Relaxed structures from a DFT study of Se on S's site in free-standing monolayer PdS2 (pentagonal)

They can include metastable forms and reference structures, such as a clean host or a free molecule. Learned potentials proposed many of the starting structures, and made any amorphous part.

A slab (Pd24S47Se, charge +2), relaxed in r2SCAN+rVV10:
72
Lattice="16.2222 11.0517 0 -16.2222 11.0517 0 0 0 17" pbc="T T F"
S 2.676 3.987 7.744
S -6.539 6.755 7.737
S -1.134 6.752 7.736
S 4.275 6.754 7.709
S 9.684 6.756 7.69
S -8.14 9.516 7.733
S -2.73 9.514 7.721
S 2.679 9.517 7.701
S 8.085 9.522 7.698
S -6.537 12.277 7.703
S -1.131 12.271 7.692
S 4.277 12.285 7.712
S 9.686 12.286 7.729
S -8.138 15.043 7.697
S -2.727 15.04 7.694
S 2.68 15.046 7.725
S 8.085 15.046 7.731
S -1.121 17.792 7.714
S -1.139 1.248 7.79
S -2.727 3.998 7.761
S 13.519 9.524 7.774
S -11.942 12.276 7.757
S 4.268 17.818 7.783
S -13.558 9.525 7.856
Pd 7.535 6.146 8.338
Pd 4.829 8.907 8.343
Pd 10.234 8.905 8.344
Pd -3.281 11.668 8.347
Pd 2.126 11.668 8.345
Pd -5.986 14.432 8.335
Pd -0.58 14.421 8.344
Pd -3.281 17.188 8.339
Pd -0.58 3.4 8.414
Pd 4.835 3.383 8.371
Pd -8.689 6.144 8.382
Pd -3.284 6.148 8.391
Pd 2.128 6.148 8.364
Pd -11.393 8.91 8.434
Pd -5.986 8.909 8.369
Pd -0.578 8.908 8.358
Pd -8.683 11.672 8.37
Pd 7.532 11.67 8.354
Pd 12.93 11.676 8.399
Pd 4.829 14.432 8.369
Pd 10.234 14.437 8.381
Pd 2.122 17.185 8.406
Pd -14.067 11.684 8.497
Pd -0.582 19.916 8.466
S -3.845 2.774 9.036
S -5.436 5.538 9.026
S 5.387 5.538 8.99
S -0.019 5.552 9.035
S -9.232 8.297 9.033
S -3.836 8.304 9.015
S 1.577 8.303 8.995
S 6.982 8.298 8.983
S -10.824 11.069 9.042
S -5.431 11.065 8.996
S -0.026 11.061 8.989
S 5.381 11.056 8.987
S 10.779 11.052 9.013
S -9.231 13.831 9
S -3.835 13.822 8.976
S 1.569 13.814 8.995
S 6.979 13.819 9.009
S -5.434 16.584 8.971
S -0.038 16.563 9.011
S 5.388 16.577 9.032
S -3.847 19.334 9
S 1.582 2.798 9.069
S 1.568 19.312 9.114
Se 16.167 11.068 9.31

A slab (Pd24S47Se, charge +1, net moment 1 μB), relaxed in r2SCAN+rVV10:
72
Lattice="16.2222 11.0517 0 -16.2222 11.0517 0 0 0 17" pbc="T T F"
S 2.678 3.984 7.73
S -1.137 6.753 7.718
S 4.274 6.754 7.688
S 9.686 6.756 7.69
S -2.732 9.517 7.72
S 2.678 9.52 7.685
S 8.089 9.524 7.69
S -6.54 12.275 7.716
S -1.133 12.274 7.7
S 4.274 12.291 7.717
S 9.685 12.288 7.731
S -8.136 15.041 7.696
S -2.724 15.042 7.714
S 8.084 15.049 7.748
S -1.12 17.789 7.742
S -1.14 1.246 7.785
S -2.728 3.998 7.751
S -6.544 6.756 7.754
S -8.142 9.514 7.758
S 13.52 9.519 7.781
S -11.942 12.272 7.768
S 2.68 15.048 7.754
S 4.267 17.817 7.818
S -13.556 9.521 7.878
Pd 2.128 6.148 8.345
Pd 7.535 6.146 8.331
Pd -0.579 8.908 8.349
Pd 4.829 8.907 8.328
Pd 10.234 8.906 8.348
Pd 2.125 11.668 8.347
Pd -5.987 14.432 8.345
Pd -0.581 3.4 8.404
Pd 4.834 3.383 8.37
Pd -8.689 6.144 8.414
Pd -3.283 6.148 8.388
Pd -5.986 8.909 8.387
Pd -8.683 11.672 8.39
Pd -3.282 11.669 8.358
Pd 7.533 11.67 8.357
Pd 12.93 11.675 8.399
Pd -0.58 14.421 8.369
Pd 4.829 14.432 8.395
Pd 10.234 14.437 8.39
Pd -3.282 17.189 8.362
Pd 2.121 17.185 8.442
Pd -11.393 8.909 8.467
Pd -14.066 11.685 8.506
Pd -0.583 19.916 8.487
S -3.843 2.774 9.036
S -5.431 5.537 9.04
S 5.386 5.541 8.979
S -0.018 5.554 9.021
S -3.833 8.303 9.022
S 1.576 8.301 8.981
S 6.979 8.299 8.974
S -5.429 11.065 9.014
S -0.025 11.057 8.994
S 5.382 11.052 8.986
S 10.78 11.053 9.019
S -9.234 13.835 9.011
S -3.838 13.822 8.996
S 1.567 13.807 9.021
S 6.98 13.815 9.029
S -5.437 16.584 8.985
S -0.038 16.561 9.049
S -3.851 19.336 9.017
S 1.58 2.802 9.066
S -9.231 8.298 9.069
S -10.823 11.072 9.066
S 5.39 16.574 9.07
S 1.565 19.315 9.146
Se 16.166 11.074 9.315

A slab (Pd24S47Se), relaxed in r2SCAN+rVV10:
72
Lattice="16.2222 11.0517 0 -16.2222 11.0517 0 0 0 17" pbc="T T F"
S -2.729 3.997 7.744
S 2.682 3.989 7.727
S -6.543 6.755 7.733
S -1.138 6.756 7.72
S 4.277 6.754 7.699
S 9.685 6.754 7.709
S -8.138 9.516 7.735
S -2.731 9.516 7.716
S 2.682 9.52 7.696
S 8.09 9.52 7.708
S -11.94 12.274 7.747
S -6.538 12.278 7.713
S -1.134 12.276 7.708
S 4.276 12.286 7.715
S 9.684 12.284 7.733
S -8.133 15.043 7.708
S -2.726 15.04 7.722
S 2.68 15.048 7.74
S 8.086 15.045 7.734
S -1.126 17.79 7.748
S -1.145 1.247 7.781
S 13.516 9.514 7.787
S 4.266 17.815 7.785
S -13.556 9.524 7.854
Pd 4.83 8.907 8.348
Pd -0.581 3.4 8.397
Pd 4.835 3.383 8.37
Pd -8.689 6.144 8.39
Pd -3.285 6.148 8.382
Pd 2.13 6.149 8.355
Pd 7.535 6.146 8.353
Pd -11.393 8.909 8.439
Pd -5.986 8.908 8.375
Pd -0.579 8.908 8.356
Pd 10.234 8.905 8.367
Pd -8.683 11.671 8.378
Pd -3.282 11.668 8.363
Pd 2.127 11.668 8.355
Pd 7.532 11.67 8.365
Pd 12.929 11.675 8.403
Pd -5.986 14.431 8.359
Pd -0.579 14.422 8.373
Pd 4.829 14.433 8.382
Pd 10.234 14.437 8.385
Pd -3.283 17.187 8.377
Pd 2.123 17.186 8.428
Pd -14.064 11.687 8.494
Pd -0.583 19.915 8.487
S -3.844 2.776 9.039
S -5.433 5.538 9.032
S 5.386 5.539 9.002
S -0.017 5.552 9.02
S -9.234 8.297 9.045
S -3.836 8.302 9.022
S 1.575 8.302 8.995
S 6.978 8.297 8.999
S -5.43 11.062 9.014
S -0.022 11.057 9.002
S 5.383 11.057 9.004
S 10.781 11.055 9.033
S -9.236 13.829 9.015
S -3.839 13.819 9.013
S 1.57 13.812 9.021
S 6.978 13.818 9.025
S -5.436 16.582 9.01
S -0.032 16.562 9.048
S -3.851 19.335 9.039
S 1.581 2.804 9.061
S -10.823 11.07 9.053
S 5.39 16.578 9.052
S 1.57 19.318 9.134
Se 16.172 11.074 9.304

A slab (Pd24S47Se), relaxed in HSE06:
72
Lattice="16.2796 11.0471 0 -16.2796 11.0471 0 0 0 17" pbc="T T F"
S 2.699 3.989 7.745
S -1.149 6.753 7.743
S 4.285 6.752 7.72
S 9.712 6.752 7.728
S -2.733 9.512 7.738
S 2.698 9.516 7.719
S 8.125 9.517 7.729
S -6.568 12.272 7.73
S -1.145 12.27 7.729
S 4.284 12.28 7.737
S -8.154 15.037 7.726
S -2.728 15.033 7.74
S -1.161 1.248 7.801
S -2.733 3.996 7.765
S -6.574 6.752 7.755
S -8.159 9.511 7.754
S 13.568 9.511 7.804
S -11.987 12.271 7.761
S 9.709 12.278 7.754
S 2.697 15.04 7.759
S 8.121 15.039 7.756
S -1.138 17.781 7.763
S 4.276 17.806 7.803
S -13.595 9.519 7.864
Pd -0.584 3.4 8.401
Pd 4.853 3.383 8.369
Pd -8.721 6.143 8.394
Pd -3.297 6.147 8.386
Pd 2.137 6.148 8.359
Pd 7.562 6.144 8.353
Pd -11.433 8.906 8.436
Pd -6.007 8.906 8.378
Pd -0.581 8.905 8.361
Pd 4.847 8.905 8.351
Pd 10.27 8.902 8.37
Pd -8.713 11.667 8.377
Pd -3.293 11.664 8.365
Pd 2.135 11.665 8.36
Pd 7.558 11.666 8.37
Pd 12.972 11.671 8.406
Pd -6.006 14.426 8.359
Pd -0.58 14.417 8.375
Pd 4.846 14.427 8.386
Pd 10.269 14.432 8.389
Pd -3.295 17.181 8.376
Pd 2.131 17.18 8.427
Pd -14.114 11.683 8.488
Pd -0.586 19.909 8.48
S -3.865 2.778 9.024
S 1.578 2.803 9.042
S -5.446 5.538 9.018
S 5.413 5.539 8.986
S -0.011 5.551 9.008
S -9.275 8.296 9.029
S -3.857 8.301 9.008
S 1.573 8.3 8.983
S 6.995 8.295 8.984
S -10.854 11.067 9.032
S -5.442 11.06 8.998
S -0.015 11.055 8.989
S 5.408 11.054 8.991
S 10.824 11.053 9.019
S -9.276 13.825 8.996
S -3.86 13.815 8.996
S 1.569 13.809 9.006
S 6.995 13.814 9.012
S -5.448 16.577 8.993
S -0.024 16.558 9.029
S 5.415 16.574 9.038
S -3.871 19.329 9.021
S 1.568 19.315 9.108
Se 16.238 11.07 9.281

A slab (Pd24S47Se, charge -1, net moment 1 μB), relaxed in r2SCAN+rVV10:
72
Lattice="16.2222 11.0517 0 -16.2222 11.0517 0 0 0 17" pbc="T T F"
S -1.21 1.299 7.481
S -2.757 4.02 7.529
S 4.273 6.743 7.629
S -6.553 6.763 7.632
S -1.133 6.772 7.575
S 9.689 6.761 7.65
S -2.737 9.531 7.611
S 2.683 9.513 7.615
S 8.102 9.522 7.649
S -6.545 12.288 7.634
S -1.132 12.284 7.631
S 4.276 12.282 7.649
S -8.136 15.046 7.646
S 8.075 15.044 7.644
S 2.658 3.963 7.672
S -8.148 9.517 7.658
S -11.972 12.27 7.681
S 9.689 12.272 7.666
S 2.68 15.043 7.688
S -2.712 15.059 7.673
S 13.608 9.545 7.789
S -1.106 17.808 7.752
S 4.251 17.82 7.756
S -13.577 9.491 7.872
Pd -0.627 3.408 8.176
Pd -3.285 6.159 8.228
Pd -0.586 8.913 8.245
Pd 4.815 3.375 8.314
Pd -8.69 6.143 8.311
Pd 2.117 6.137 8.266
Pd 7.534 6.146 8.289
Pd -5.99 8.915 8.278
Pd 4.829 8.899 8.273
Pd 10.253 8.913 8.301
Pd -8.69 11.672 8.3
Pd -3.282 11.677 8.274
Pd 2.126 11.66 8.283
Pd 7.536 11.669 8.301
Pd 12.946 11.706 8.29
Pd -5.986 14.438 8.291
Pd -0.573 14.419 8.325
Pd 4.831 14.426 8.32
Pd 10.233 14.439 8.268
Pd -3.271 17.201 8.332
Pd -11.394 8.907 8.405
Pd 2.125 17.175 8.42
Pd -14.081 11.658 8.477
Pd -0.54 19.905 8.572
S -3.826 2.809 8.871
S 1.481 2.767 8.947
S -5.418 5.536 8.9
S -0.041 5.539 8.875
S 5.381 5.533 8.934
S -3.836 8.306 8.91
S 1.557 8.288 8.894
S 6.977 8.296 8.929
S 5.384 11.048 8.934
S -5.43 11.064 8.921
S -0.026 11.052 8.917
S -9.249 13.824 8.941
S -3.839 13.823 8.941
S -5.432 16.589 8.947
S -9.226 8.295 8.979
S -10.83 11.078 8.98
S 10.808 11.063 8.97
S 1.576 13.797 8.961
S 6.984 13.818 8.95
S -0.033 16.546 9.037
S 5.397 16.57 8.992
S -3.83 19.358 8.979
S 1.602 19.289 9.197
Se 0.05 22.044 9.519

A slab (Pd24S47Se, charge -1, net moment 1 μB), relaxed in r2SCAN+rVV10:
72
Lattice="16.2222 11.0517 0 -16.2222 11.0517 0 0 0 17" pbc="T T F"
S 2.671 3.985 7.737
S 4.273 6.744 7.669
S 9.69 6.754 7.724
S -8.132 9.507 7.742
S 2.67 9.515 7.695
S 8.097 9.512 7.705
S -11.944 12.265 7.726
S -6.534 12.277 7.733
S -1.13 12.277 7.73
S 4.273 12.277 7.677
S 9.689 12.284 7.75
S -8.127 15.034 7.71
S 2.669 15.045 7.733
S 8.093 15.038 7.736
S -1.14 1.25 7.813
S -2.733 4 7.807
S -6.538 6.756 7.758
S -1.133 6.758 7.754
S -2.735 9.519 7.775
S 13.51 9.518 7.837
S -2.731 15.043 7.77
S -1.121 17.793 7.766
S 4.264 17.809 7.754
S -13.566 9.521 7.857
Pd 7.532 6.143 8.338
Pd 4.819 8.896 8.327
Pd 2.126 11.664 8.349
Pd 7.529 11.667 8.35
Pd -0.583 3.399 8.44
Pd 4.825 3.371 8.359
Pd -8.693 6.142 8.381
Pd 2.128 6.144 8.36
Pd -3.29 6.157 8.428
Pd -11.404 8.9 8.427
Pd -5.983 8.912 8.406
Pd -0.581 8.908 8.394
Pd 10.237 8.907 8.39
Pd -8.687 11.669 8.371
Pd -3.287 11.676 8.401
Pd 12.923 11.681 8.442
Pd -5.982 14.434 8.383
Pd -0.582 14.421 8.401
Pd 4.818 14.422 8.361
Pd 10.237 14.439 8.413
Pd -3.288 17.195 8.408
Pd 2.122 17.181 8.421
Pd -14.066 11.681 8.498
Pd -0.587 19.914 8.517
S 5.38 5.533 8.969
S -9.232 8.292 9.043
S 1.579 8.3 9.006
S 6.979 8.293 8.987
S 5.374 11.05 8.965
S -10.83 11.063 9.027
S -5.435 11.065 9.036
S -0.016 11.063 9.024
S -9.233 13.826 9.01
S 1.573 13.81 9.021
S 6.978 13.813 9.014
S -5.44 16.584 9.025
S 5.381 16.571 9.017
S -3.841 2.78 9.099
S 1.583 2.799 9.077
S -5.439 5.539 9.057
S -0.012 5.556 9.053
S -3.832 8.309 9.084
S 10.775 11.055 9.05
S -3.835 13.826 9.065
S -0.028 16.567 9.065
S -3.847 19.34 9.091
S 1.572 19.314 9.14
Se 16.177 11.075 9.331

A slab (Pd24S47Se, charge -2), relaxed in r2SCAN+rVV10:
72
Lattice="16.2222 11.0517 0 -16.2222 11.0517 0 0 0 17" pbc="T T F"
S -1.361 1.362 7.148
S -2.787 4.022 7.363
S -1.119 6.776 7.49
S -6.576 6.765 7.574
S -8.166 9.518 7.618
S -2.73 9.552 7.552
S -6.55 12.308 7.593
S -8.138 15.063 7.65
S 2.626 3.935 7.704
S 4.262 6.74 7.687
S 9.689 6.783 7.706
S 2.685 9.509 7.69
S 8.106 9.527 7.747
S -12.002 12.261 7.659
S -1.113 12.304 7.664
S 9.685 12.254 7.732
S 8.049 15.033 7.669
S -2.685 15.088 7.723
S 4.272 12.279 7.77
S 2.678 15.04 7.823
S 13.701 9.593 7.885
S -1.076 17.842 7.893
S 4.228 17.819 7.866
Pd -0.673 3.387 8.021
S -13.594 9.45 7.998
Pd -3.285 6.162 8.109
Pd -5.997 8.921 8.204
Pd -0.596 8.909 8.219
Pd -3.278 11.689 8.242
Pd 10.226 14.442 8.238
Pd 4.791 3.361 8.322
Pd -8.693 6.144 8.319
Pd 2.094 6.114 8.284
Pd 7.531 6.147 8.333
Pd -8.695 11.675 8.261
Pd 12.943 11.738 8.262
Pd -5.985 14.451 8.286
Pd 4.824 8.889 8.355
Pd 10.274 8.93 8.366
Pd 2.117 11.649 8.376
Pd 7.537 11.668 8.396
Pd -0.566 14.427 8.414
Pd 4.832 14.421 8.429
Pd -3.254 17.226 8.389
Pd -11.391 8.906 8.464
Pd -14.081 11.629 8.529
Pd 2.122 17.177 8.577
S -3.809 2.853 8.777
S -5.403 5.541 8.812
S -0.082 5.501 8.796
S -3.842 8.308 8.817
Pd -0.497 19.927 8.765
S 1.376 2.711 8.906
S 1.524 8.26 8.916
S -5.432 11.064 8.856
S -9.258 13.817 8.917
S -3.843 13.826 8.938
S 5.375 5.511 8.966
S -9.204 8.305 8.98
S 6.974 8.284 9.009
S -0.048 11.036 8.951
S 5.385 11.036 9.038
S -10.833 11.093 8.96
S 10.838 11.079 9.043
S 6.999 13.826 9.027
S -5.424 16.593 8.975
S -3.798 19.393 9.017
S 1.569 13.781 9.073
S 5.416 16.574 9.07
S -0.046 16.546 9.178
S 1.629 19.293 9.402
Se -16.004 10.927 9.852

A slab (Pd24S47Se, charge -2), relaxed in r2SCAN+rVV10:
72
Lattice="16.2222 11.0517 0 -16.2222 11.0517 0 0 0 17" pbc="T T F"
S 4.274 6.735 7.609
S 4.276 12.278 7.625
S 9.696 6.755 7.678
S -8.132 9.496 7.734
S 2.661 9.518 7.686
S 8.104 9.507 7.652
S -11.947 12.253 7.722
S -6.533 12.273 7.707
S -1.123 12.284 7.743
S 9.697 12.287 7.728
S -8.125 15.023 7.665
S 8.098 15.033 7.719
S 2.662 3.981 7.762
S -6.535 6.756 7.754
S -1.128 6.761 7.782
S -2.737 9.524 7.81
S -2.729 15.053 7.799
S 2.663 15.052 7.757
S -1.108 17.802 7.805
S 4.266 17.809 7.751
S -1.131 1.254 7.871
S -2.731 4.005 7.867
S -13.572 9.521 7.918
S 13.515 9.527 7.889
Pd 4.819 3.36 8.344
Pd 7.534 6.14 8.276
Pd 4.81 8.884 8.278
Pd -8.687 11.666 8.345
Pd 2.129 11.664 8.338
Pd 7.531 11.664 8.299
Pd 4.811 14.411 8.345
Pd -8.693 6.138 8.366
Pd 2.131 6.144 8.357
Pd -11.409 8.891 8.447
Pd -5.983 8.916 8.408
Pd -0.58 8.913 8.418
Pd 10.237 8.909 8.367
Pd -3.297 11.691 8.409
Pd -5.983 14.436 8.358
Pd -0.583 14.425 8.431
Pd 10.237 14.442 8.417
Pd -3.298 17.21 8.42
Pd -0.582 3.405 8.495
Pd -3.3 6.17 8.457
Pd -14.064 11.68 8.543
Pd 12.912 11.692 8.475
Pd 2.123 17.181 8.453
Pd -0.588 19.917 8.579
S 5.385 5.533 8.908
S 6.988 8.29 8.929
S 5.376 11.042 8.899
S -9.218 8.286 9.045
S 1.587 8.306 9.005
S -10.823 11.061 9.019
S -5.443 11.07 9.019
S -0.011 11.074 9.031
S 10.761 11.052 9.033
S -9.221 13.827 8.98
S 1.576 13.808 9.034
S 6.987 13.803 8.988
S -5.453 16.585 8.989
S 5.384 16.562 8.997
S -3.843 2.785 9.15
S 1.589 2.805 9.117
S -5.449 5.54 9.056
S -0.004 5.571 9.08
S -3.831 8.32 9.12
S -3.837 13.835 9.085
S -0.027 16.572 9.101
S -3.853 19.345 9.123
S 1.572 19.311 9.195
Se -0.043 0.033 9.391

A slab (Pd24S47Se), relaxed in HSE06:
72
Lattice="16.2796 11.0471 0 -16.2796 11.0471 0 0 0 17" pbc="T T F"
S 2.7 3.985 7.745
S 4.287 6.75 7.71
S -6.576 6.752 7.743
S -1.148 6.752 7.718
S 9.715 6.751 7.741
S -2.733 9.514 7.714
S 2.7 9.517 7.699
S 8.128 9.515 7.729
S -6.57 12.274 7.729
S -1.145 12.276 7.72
S 4.285 12.284 7.727
S -8.154 15.037 7.732
S 8.12 15.039 7.75
S -1.16 1.243 7.816
S -2.731 3.99 7.755
S -8.162 9.513 7.754
S 13.57 9.508 7.834
S -11.987 12.268 7.775
S 9.711 12.277 7.754
S -2.728 15.038 7.756
S 2.695 15.045 7.769
S -1.138 17.782 7.798
S 4.273 17.808 7.82
S -13.597 9.518 7.893
Pd 2.138 6.148 8.344
Pd -0.581 8.905 8.336
Pd 4.846 8.905 8.338
Pd 2.135 11.664 8.346
Pd -0.584 3.399 8.398
Pd 4.853 3.382 8.374
Pd -8.72 6.142 8.391
Pd -3.295 6.146 8.365
Pd 7.562 6.144 8.357
Pd -6.007 8.905 8.364
Pd 10.27 8.902 8.384
Pd -8.713 11.668 8.383
Pd -3.293 11.664 8.354
Pd 7.559 11.665 8.365
Pd 12.973 11.671 8.419
Pd -6.007 14.425 8.365
Pd -0.58 14.417 8.385
Pd 4.846 14.429 8.386
Pd 10.269 14.432 8.381
Pd -3.296 17.181 8.404
Pd -11.431 8.906 8.454
Pd -14.113 11.683 8.506
Pd 2.131 17.18 8.451
Pd -0.584 19.909 8.514
S -3.866 2.781 9.021
S 1.578 2.807 9.048
S -5.443 5.54 9.004
S 5.411 5.54 8.983
S -0.012 5.555 8.99
S -9.27 8.295 9.032
S -3.855 8.301 8.984
S 1.572 8.301 8.96
S 6.992 8.296 8.981
S -10.851 11.068 9.047
S -5.44 11.057 8.988
S -0.015 11.052 8.971
S 5.407 11.054 8.98
S 10.822 11.056 9.028
S -9.276 13.826 9.003
S -3.86 13.811 9.001
S 1.57 13.804 9.008
S 6.996 13.813 9.006
S -5.451 16.574 9.009
S 5.419 16.572 9.044
S -0.023 16.553 9.058
S -3.875 19.329 9.05
S 1.571 19.314 9.142
Se -0.039 0.027 9.301

A slab (Pd24S47Se, charge -1, net moment 1 μB), relaxed in HSE06:
72
Lattice="16.2796 11.0471 0 -16.2796 11.0471 0 0 0 17" pbc="T T F"
S -1.234 1.311 7.5
S -2.761 4.024 7.564
S -1.142 6.769 7.618
S -2.737 9.527 7.643
S 2.7 9.508 7.644
S 2.675 3.962 7.707
S 4.284 6.741 7.663
S -6.581 6.763 7.66
S 9.716 6.759 7.676
S -8.165 9.515 7.686
S 8.137 9.519 7.679
S -12.008 12.268 7.705
S -6.571 12.285 7.663
S -1.143 12.278 7.652
S 4.286 12.277 7.671
S 9.715 12.266 7.692
S -8.155 15.042 7.676
S 2.7 15.036 7.698
S 8.11 15.04 7.667
S -2.715 15.052 7.693
S 13.661 9.549 7.808
S -1.122 17.798 7.755
S 4.265 17.814 7.779
S -13.606 9.488 7.892
Pd -0.633 3.412 8.191
Pd -3.296 6.16 8.247
Pd 4.836 3.375 8.328
Pd -8.719 6.143 8.318
Pd 2.127 6.136 8.283
Pd 7.562 6.146 8.301
Pd -6.008 8.914 8.29
Pd -0.586 8.912 8.26
Pd 4.847 8.898 8.284
Pd 10.289 8.912 8.311
Pd -8.716 11.669 8.311
Pd -3.292 11.674 8.283
Pd 2.135 11.658 8.286
Pd 7.562 11.666 8.309
Pd 12.987 11.708 8.295
Pd -6.005 14.435 8.301
Pd -0.574 14.415 8.321
Pd 4.848 14.422 8.321
Pd 10.268 14.435 8.275
Pd -3.282 17.197 8.333
Pd -11.429 8.905 8.413
Pd 2.135 17.169 8.411
Pd -14.122 11.651 8.487
Pd -0.536 19.897 8.563
S -3.851 2.814 8.864
S 1.481 2.762 8.939
S -5.432 5.536 8.892
S -0.029 5.542 8.882
S 5.41 5.535 8.934
S -3.856 8.308 8.909
S 1.558 8.289 8.89
S 6.995 8.296 8.924
S 5.409 11.048 8.924
S -5.439 11.064 8.916
S -0.017 11.053 8.907
S -9.285 13.822 8.935
S -3.856 13.822 8.93
S 1.576 13.797 8.939
S 7.001 13.817 8.938
S -5.442 16.587 8.937
S -9.261 8.295 8.972
S -10.856 11.077 8.972
S 10.846 11.06 8.965
S -0.024 16.544 9.004
S 5.425 16.566 8.979
S -3.845 19.356 8.961
S 1.604 19.281 9.171
Se 0.066 22.031 9.5

A slab (Pd24S47Se, charge -1, net moment 1 μB), relaxed in HSE06:
72
Lattice="16.2796 11.0471 0 -16.2796 11.0471 0 0 0 17" pbc="T T F"
S 2.683 3.991 7.748
S 4.281 6.747 7.723
S 9.714 6.747 7.729
S -1.142 6.754 7.74
S -2.726 9.512 7.739
S 2.682 9.519 7.717
S 8.123 9.515 7.734
S -6.566 12.269 7.736
S -1.138 12.271 7.724
S 4.28 12.277 7.741
S -8.155 15.035 7.733
S -2.721 15.032 7.739
S -1.153 1.25 7.791
S -2.725 3.996 7.768
S -6.572 6.75 7.764
S -8.161 9.51 7.766
S 13.575 9.511 7.801
S -11.991 12.266 7.77
S 9.711 12.275 7.758
S 2.681 15.044 7.761
S 8.118 15.038 7.765
S -1.131 17.781 7.758
S 4.272 17.803 7.815
S -13.61 9.521 7.869
Pd -0.581 3.402 8.404
Pd 4.841 3.378 8.374
Pd -8.722 6.142 8.4
Pd 2.133 6.147 8.367
Pd 7.56 6.143 8.353
Pd -3.292 6.15 8.384
Pd -11.445 8.902 8.447
Pd -5.999 8.91 8.381
Pd -0.578 8.907 8.364
Pd 4.833 8.899 8.352
Pd 10.279 8.905 8.367
Pd -8.714 11.667 8.382
Pd -3.289 11.667 8.361
Pd 2.13 11.663 8.366
Pd 7.557 11.665 8.37
Pd 12.978 11.674 8.398
Pd -5.997 14.428 8.357
Pd -0.579 14.418 8.377
Pd 4.833 14.422 8.392
Pd 10.278 14.435 8.389
Pd -3.29 17.183 8.37
Pd 2.126 17.179 8.438
Pd -14.118 11.681 8.497
Pd -0.584 19.911 8.48
S -3.847 2.775 9.029
S -5.441 5.542 9.014
S 5.409 5.541 8.984
S -0.015 5.553 9.018
S -9.278 8.297 9.029
S -3.84 8.3 9.015
S 1.57 8.301 8.989
S 6.99 8.296 8.974
S -10.858 11.07 9.037
S -5.438 11.064 8.994
S -0.02 11.057 8.997
S 5.403 11.055 8.989
S 10.829 11.056 9.009
S -9.28 13.827 8.991
S -3.843 13.814 9
S 1.565 13.809 9.013
S 6.99 13.815 9.006
S -5.445 16.58 8.985
S -0.03 16.56 9.038
S 5.411 16.575 9.042
S -3.853 19.327 9.024
S 1.575 2.802 9.052
S 1.563 19.315 9.12
Se 16.23 11.073 9.283

A slab (Pd24S47Se, charge -2), relaxed in HSE06:
72
Lattice="16.2796 11.0471 0 -16.2796 11.0471 0 0 0 17" pbc="T T F"
S -1.396 1.379 7.12
S -2.792 4.031 7.359
S -1.124 6.773 7.514
S -6.61 6.766 7.584
S -8.186 9.513 7.65
S -2.73 9.548 7.576
S -6.575 12.303 7.622
S 2.639 3.923 7.732
S 4.274 6.734 7.706
S 9.719 6.777 7.72
S 2.701 9.505 7.705
S 9.706 12.243 7.732
S -12.034 12.255 7.687
S -1.124 12.299 7.689
S 8.076 15.029 7.675
S -8.156 15.054 7.676
S 8.142 9.52 7.756
S 4.28 12.276 7.79
S 2.699 15.034 7.846
S -2.686 15.082 7.756
S 13.767 9.598 7.908
S -1.091 17.833 7.916
S 4.242 17.812 7.918
Pd -0.687 3.388 8.001
S -13.621 9.44 8.046
Pd -3.294 6.162 8.096
Pd -6.015 8.917 8.207
Pd -0.595 8.905 8.221
Pd 12.984 11.741 8.234
Pd 10.258 14.436 8.209
Pd 4.811 3.358 8.331
Pd -8.722 6.143 8.327
Pd 2.105 6.107 8.283
Pd 7.561 6.144 8.334
Pd -8.719 11.672 8.274
Pd -3.287 11.684 8.252
Pd -6.002 14.446 8.295
Pd 4.842 8.885 8.353
Pd 10.311 8.928 8.36
Pd 2.127 11.646 8.377
Pd 7.561 11.661 8.387
Pd -0.566 14.421 8.422
Pd 4.851 14.416 8.439
Pd -3.265 17.223 8.399
Pd -11.423 8.902 8.495
Pd -14.122 11.617 8.556
Pd 2.131 17.166 8.595
S -3.838 2.86 8.726
S -5.414 5.536 8.768
S -0.066 5.501 8.783
S -3.861 8.305 8.803
S -5.439 11.059 8.847
Pd -0.483 19.917 8.792
S 1.367 2.7 8.889
S 1.526 8.257 8.894
S -0.037 11.032 8.936
S -9.294 13.814 8.911
S -3.86 13.822 8.932
S 5.405 5.512 8.954
S -9.233 8.302 8.984
S 6.994 8.283 8.985
S 5.412 11.031 9.018
S -10.855 11.095 8.96
S 10.872 11.077 9.015
S 7.019 13.82 9.004
S -5.437 16.591 8.961
S -3.811 19.397 8.995
S 1.57 13.776 9.061
S 5.449 16.564 9.074
S -0.039 16.54 9.164
S 1.636 19.278 9.403
Se -16.028 10.913 9.88

A slab (Pd24S47Se), relaxed in rev-vdW-DF2:
72
Lattice="16.3053 11.1023 0 -16.3053 11.1023 0 0 0 17" pbc="T T F"
S -2.74 4.019 7.734
S 2.699 4.012 7.717
S -6.581 6.79 7.724
S -1.147 6.791 7.71
S 4.296 6.789 7.689
S 9.731 6.789 7.7
S -8.177 9.563 7.726
S -2.742 9.564 7.707
S 2.699 9.568 7.686
S 8.134 9.568 7.698
S -12.004 12.336 7.737
S -6.575 12.338 7.703
S -1.144 12.336 7.699
S 4.294 12.347 7.705
S 9.729 12.344 7.722
S -8.172 15.116 7.699
S -2.737 15.112 7.713
S 2.697 15.121 7.73
S 8.13 15.118 7.725
S -1.136 17.874 7.738
S -1.155 1.257 7.771
S -13.623 9.573 7.843
S 13.588 9.561 7.777
S 4.284 17.901 7.776
Pd 4.854 8.949 8.346
Pd -0.585 3.417 8.396
Pd 4.86 3.4 8.369
Pd -8.735 6.173 8.39
Pd -3.302 6.178 8.381
Pd 2.141 6.179 8.354
Pd 7.573 6.175 8.352
Pd 10.286 8.947 8.366
Pd -11.452 8.951 8.437
Pd -6.017 8.95 8.374
Pd -0.582 8.95 8.355
Pd -8.728 11.726 8.377
Pd -3.299 11.722 8.362
Pd 2.138 11.723 8.354
Pd 7.57 11.724 8.365
Pd 12.995 11.729 8.402
Pd -6.017 14.498 8.359
Pd -0.582 14.489 8.373
Pd 4.853 14.5 8.382
Pd 10.285 14.504 8.384
Pd -3.301 17.267 8.376
Pd 2.134 17.266 8.427
Pd -14.135 11.742 8.492
Pd -0.587 20.007 8.484
S -3.868 2.787 9.046
S -5.459 5.562 9.04
S -0.014 5.576 9.028
S 5.417 5.563 9.01
S -3.86 8.338 9.03
S 1.579 8.338 9.003
S 7.009 8.333 9.007
S -5.455 11.111 9.022
S -0.019 11.106 9.01
S 5.413 11.105 9.012
S 10.838 11.104 9.04
S -9.287 13.891 9.023
S -3.862 13.88 9.022
S 1.575 13.873 9.029
S 7.01 13.879 9.033
S -5.462 16.656 9.019
S -3.875 19.422 9.047
S 1.585 2.815 9.068
S -9.285 8.333 9.054
S -10.876 11.119 9.06
S -0.029 16.636 9.056
S 5.42 16.653 9.061
S 1.574 19.405 9.14
Se 16.257 11.123 9.314
